Calculated properties

Pd8SnAs2 (P-1), (100) surface, 8.9 Å film | BEEF-vdW (remark: doubtful: it includes the strain energy of another functional's geometry) | surface formation energy: 1.04 J m⁻²
Ca₇Sn₂GeN₂ (Cmmm), neutral Ca vacancy defect (Vac_{Ca}) (site 3 of 4), 24-atom supercell, elemental reference states | MS1 (remark: doubtful: it includes the strain energy of another functional's geometry) | E_f: 3.18 eV